Computed values

With r²SCAN, we obtain for ScPt2In2 in Pmmn an absorption cross section per unit volume of a small sphere in water from 400 to 700 nm of 20 μm²/μm³ and an absorption cross section per unit volume of a small sphere in water from 700 to 1350 nm of 6.3 μm²/μm³.
Calculations on CsFeScTe₃ in #11 with r2SCAN+rVV10 yield a V_zz(Cs) of -6.25 ×10²¹ V/m², an asymmetry parameter of the electric field gradient at Cs of 0.77, an absolute value of eQV_zz/h at the cesium nucleus of 0.519 MHz, a highest ν_NQR(Cs) of 0.104 MHz, a V_zz(Fe) of -5.23 ×10²¹ V/m² and an asymmetry parameter of the electric field gradient at Fe of 0.95.
Calculations on K₂Ag₂NiCl₆ in #12 with r2SCAN+U+rVV10 yield a m(Ni) of 1.70 Bohr magnetons.
With r²SCAN, we obtain for La₇Ir₅In₆Ge₃ in #174 an electron occupation of the 5s subshell per indium atom of 1.2, an occupied In 5s band centre relative to E_F of -5.60 eV, an electron occupation of the 5p subshell per indium atom of 2.0, an occupied In 5p band centre relative to E_F of -2.51 eV, an electron occupation of the 4s subshell per germanium atom of 1.3 and an occupied Ge 4s band centre relative to E_F of -8.61 eV.
Calculations on RbCuSe₄ in #19 with r2SCAN+rVV10 yield a m_e*[100] of 0.26 mₑ, an electron effective mass along [010] of 7.0 mₑ and an electron effective mass m_e* along the c direction of 8.6 mₑ.
With r2SCAN+rVV10, we obtain for LaCu2Sb2O4Se2 in I4/mmm a V_zz(La) of -18.8 ×10²¹ V/m², an asymmetry parameter of the electric field gradient at La of 0.00, an absolute value of eQV_zz/h at the lanthanum nucleus of 93.8 MHz, a highest ν_NQR(La) of 20.1 MHz, a V_zz(Cu) of 2.02 ×10²¹ V/m² and an asymmetry parameter of the electric field gradient at Cu of 0.00.
Calculations on CrFeB in #12 with r²SCAN yield a mean Bader basin volume V_Bader of Cr of 9.4 Å3, a mean Bader basin volume V_Bader of Fe of 10.4 Å3 and a mean Bader basin volume V_Bader of B of 8.3 Å3.
Calculations on GeSiSe₃ in #12 with r²SCAN yield an E_g (r2SCAN, no SOC) of 1.09 eV.